hybrid DFT (HSE06) predicts that the (010) surface of PtNi3 [C2/m] (7.8 Å film) (remark: doubtful) has a work function φ of 4.40 eV. DFT-LDA predicts that the orthorhombic Ni4GeSi3 (0 1 0) surface [Pmn2_1, #31] (film thickness 10.4 Å) has a work function φ of 4.96 eV. r2SCAN+rVV10 gives the (10-10) facet of rhombohedral Sc2Rh4ZnSn intermetallic [R-3m, #166] (film thickness 3.8 Å) a work function φ of 3.95 eV. DFT-LDA gives the (0 1 0) facet of monoclinic HfMoSb4 (hafnium molybdenum antimonide) [Cm, #8] (film thickness 9.0 Å) a work function φ of 4.61 eV. hybrid DFT (HSE06) predicts that the (110) surface of CoNiCu3 [I4mm] (3.5 Å film) (remark: doubtful: the cells may be in different spin or electronic states, so their differences needn't come from the stated change) has a work function φ of 4.59 eV. DFT (r2SCAN) predicts that the orthorhombic Sc5As4Se (0 1 0) surface [Immm, #71] (film thickness 10.8 Å) has a work function φ of 3.75 eV. HSE06+D3(BJ) gives an isolated sheet of monoclinic ZrTaSnSe6 (zirconium tantalum tin selenide) [Cm, #8] (layer number N = 1) (remark: doubtful) a work function φ of 5.33 eV. r2SCAN+D4 gives the 9R Li (0001) surface (film thickness 7.4 Å) a work function φ of 3.43 eV. In experiments on Li (phase not stated), the work function is 2.9 eV (polycrystal, flagged as not well substantiated, field emission).